| Compound | Space group | Case | Theory | Remark | Result |
|---|---|---|---|---|---|
| Al2SiTe | I-42d | (110) surface, 10.5 Å film | r2SCAN+SOC | - | calculated bandgap energy 0.69 eV |
| B-type Lu2O3(100) surface | - | slab thickness = 4.5 Å | r2SCAN+D3(BJ)-ATM | - | VBM depth below vacuum 5.29 eV |
| Zr2PtSi2Ge | - | (100)-cut slab, thickness ≈ 8 Å, indices referred to the ordered cell | SG4 | - | WF 4.09 eV |
| ordered Ta0.5Nb0.5WSe4 | P3m1, #156 | W-site In (InW) (site 2 of 2), 1/8 substitution | MACE-MPA-0 (machine-learned potential) | doubtful: it includes the strain energy of another functional's geometry | substitutional energy 2.68 eV |
| WAs2(010) surface | C2/m, #12 | slab thickness = 6.6 Å | DFT-r2SCAN | - | average nearest-neighbour interatomic distance 2.542 angstrom; distance between the top and bottom atomic planes of the slab 5.231 angstrom; min. internuclear distance 2.461 angstrom |
| ordered Mg0.25Hg0.75Se0.5Te0.5 | Pmm2, #25 | - | DFT-HSE06 | - | calculated max. energy gap near EF 0.416 eV; calculated electronic gap between occupied and empty levels 0.416 eV |
| MgZn7S5Se3 | P3m1 | Te substituting for S (site 5 of 5), 1 in 15 | SevenNet-l3i5 (machine-learned potential) | - | substitutional energy 0.97 eV |
| Mo2VSe5Te | - | Mo-site Al (Al_{Mo}) (next to 4 Se and 2 Te) in a sheet, 1/6 substitution | DFT-PBEsol | - | maximum site-projected spin moment 0.000 μB |